DFT results

PET-OMat-S (machine-learned potential) run on FeSbO4 [I41md], +2.4% biaxial strain in the (001) plane finished: atomic volume = 11.9 Å^3/atom